First-principles data

hexagonal Sm2RhGe3 in P6/mmm, #191 | r²SCAN | E_f -0.93 eV per atom
monoclinic ScZr4N4 in C2/m, #12 | r²SCAN | E_f -1.81 eV per atom
hexagonal Nb2AuAl3 in P63/mmc, #194 | r²SCAN | E_f -0.52 eV per atom
monoclinic AgBi3S5 in C2/m, #12 | r2SCAN+rVV10 | E_f -0.40 eV per atom [experiment: formation enthalpy -323.4 kJ/mol, or -0.3724 eV/atom (298 K, EMF)]
monoclinic CaPd3Si2 in C2/m, #12 | r²SCAN | E_f -0.79 eV per atom
monoclinic CaCu in P21/m, #11 | r²SCAN | E_f -0.11 eV per atom
rhombohedral Y3C in R-3m, #166 | vdW-DF3-opt2 | E_f -0.21 eV per atom
orthorhombic Sr24Sb8(BTeO2)(BO3)7 in Amm2, #38 | r2SCANh | E_f -2.49 eV per atom